Within PBE0-D3(BJ)//ωB97X-D3(BJ), the gas-phase silylation Ta((CH3)3CN)(N(CH3)2)3 + SiH4 → Ta((CH3)3CN)(N(CH3)2)2(SiH3) + HN(CH3)2 (remark: not checked against measurements) is found to have a molar reaction enthalpy ΔrH at T = 298 K of 67.2 kJ/mol.
An O atom (neighbours Zn at 1.88 Å (which has 4 O), In at 2.15 Å (5 O), In at 2.21 Å (6 O), In at 2.49 Å (6 O)) in melt-quenched amorphous InGaZnO4 (quench rate 270 K/ps) (defect-free, quenched sample 4, 1 eV broadening, energy scale calibrated to ZnO's measured peak) was studied in r²SCAN with half a core hole (remark: not checked against measurements; a learned potential made the glass), where its O K-edge XANES peak height (absolute cross section, peak 1 of 4) equals 0.98 Mb, its peak absorption cross section at the oxygen K edge (2nd peak out of 4) equals 1.06 Mb, its maximum cross-section of the 3rd of 4 peaks in the O K-edge absorption spectrum equals 0.87 Mb and its σ_abs at the 4th of 4 O K-edge maxima equals 0.47 Mb.
Within r²SCAN+rVV10, the etch step F2(g) → F (on a further Si) + F (on its neighbour Si and a further Si), with the surface's Si-Si parted (the first reaction of F2 near the Si-Si back bond of (*Si)3SiF) on (111) surface of silicon with one F atop every top-layer Si atom (1.15 nm² cell) (remark: this method missed its lab check on barriers; another bond may react more easily) is found to have an intrinsic barrier from the adsorbed state of 0.20 eV, an energy of the TS referenced to the separated reactants of 0.08 eV, a reverse reaction barrier of 5.80 eV and an overall barrier (largest rise from any state to a later one) of 0.20 eV.
H2O(ads) → OH(ads) + H(ads) on the Ir(211) surface was studied in harmonic transition-state theory on optB88-vdW//rev-vdW-DF2 (remark: the same calculation in rev-vdW-DF2 missed its lab check on barriers), where its log10 kf(200 °C) in s⁻¹ equals 6.9, its log10 kf(300 °C) in s⁻¹ equals 7.8, its log10 kf(400 °C) in s⁻¹ equals 8.4, its log10 of the reverse rate constant in s⁻¹ at 300 °C, per site at unit coverages equals 1.9 and its log10 of the reactive sticking coefficient at 300 °C equals -1.3.
Within r²SCAN ΔSCF on r²SCAN+rVV10 geometries, a C atom (in C4H11OSi; bonded to 3 H and C) of the adsorbed product of the step O-H* + SiMe3(OEt) → O-SiMe2(OEt)* + CH4 on α-cristobalite SiO2(101) surface with 4.9 single silanol groups per nm² (coverage 0.61 per nm²) (remark: not checked against measurements; the product may have lower forms) is found to have a core-level C 1s binding-energy shift (relative to C bonded to 3 H and C in gaseous SiMe3(OEt)) of 0.22 eV, an initial-state part of the C 1s shift (relative to C bonded to 3 H and C in gaseous SiMe3(OEt)) of 0.92 eV and a final-state (screening) part of the C 1s shift (relative to C bonded to 3 H and C in gaseous SiMe3(OEt)) of -0.70 eV.
Within rev-vdW-DF2, HN(CH3)2 on tetragonal WSi2(112) with Si termination (remark: this method missed its lab check) is found to have an adsorption energy ΔE_ads (exothermic negative) of -1.44 eV and a formation energy E_f with respect to gaseous CH4, NH3 and H2 of 0.45 eV.
Zn on Ga's site at the coherent twin boundary on (111) in GaSb (F-43m) (a rotation twin, charge -1) was studied in PBEsol on r²SCAN geometries (remark: not checked against measurements), where its dopant segregation energy at the site closest to the fault plane, taken from the side of the polar fault with the lower dopant energy, negative values meaning segregation is favored equals 0.021 eV and its minimum segregation energy over sites near the planar fault, for the side of the polar fault on which the defect has the lower energy, negative if bound to the fault equals 0.008 eV.
An interstitial molybdenum atom in monoclinic hafnium oxide (net spin 2 μB at charge +4 and 1 μB at charge +3) was studied in HISS (remark: the spin is unsure; an unsure charge correction; such values missed their lab check), where its ΔE_rel at q = +4, initial geometry q = +3 equals 0.91 eV, its Huang–Rhys factor S for relaxation in charge state +4 from the geometry of charge state +3 equals 20, its effective vibrational quantum ħΩ at charge +4 along the generalized coordinate Q between charge states +4 and +3 equals 37 meV, its ΔE_rel at q = +3, initial geometry q = +4 equals 0.92 eV, its Huang–Rhys factor S for relaxation in charge state +3 from the geometry of charge state +4 equals 21 and its effective vibrational quantum ħΩ at charge +3 along the generalized coordinate Q between charge states +4 and +3 equals 37 meV.
A C atom (in C2H5S; bonded to 2 H, C and S) of reacted EtSH (split into C2H5S (on In) and H (on O)) on pristine bixbyite-type In2O3(111) (coverage 0.56 per nm²) was studied in PBEsol ΔSCF on r²SCAN+rVV10 geometries (remark: not checked against measurements; other products may be lower), where its core-level C 1s binding-energy shift (relative to C bonded to 2 H, C and S in gaseous EtSH) equals -1.07 eV.
A surface Ru atom (bonded to H and 9 Ru, and to C of the adsorbate; 1.2 Å below the adsorbate-free surface's top heavy atom) beside intact adsorbed RuCp2 on Ru(0001) slab with an ordered (2×2) overlayer of O adatoms in threefold hcp positions (¼ monolayer) (coverage 0.99 per nm²) was studied in RPBE ΔSCF on r²SCAN+rVV10 geometries (remark: its lab check passed, but had no case like this), where its binding energy Eb of the ruthenium 3d5/2 level with respect to the Fermi energy after calibration to one experimental line equals 279.63 eV and its XPS chemical shift of Ru 3d5/2 from the substrate component equals -0.37 eV.
Within rev-vdW-DF2 on r²SCAN+rVV10 geometries, one Ti atom on a free-standing pristine TiS2 monolayer with the octahedral 1T structure (remark: the same calculation in r2SCAN+rVV10 missed its lab check) is found to have an Eb at the lowest-energy site, relative to the free atom (positive = bound) of 5.93 eV and a penetration transition-state energy vs. free atom of -4.24 eV.
GaAs (F-43m) with Te on 6.25% of the As sites (1.4×10²¹ cm⁻³) (periodic array of neutral dopants, at the undoped r2SCAN lattice) was studied in r2SCAN (remark: not checked against measurements; rough, as the carriers share unlike valleys), where its computed ΔEg from dopant-induced strain only equals -0.209 eV.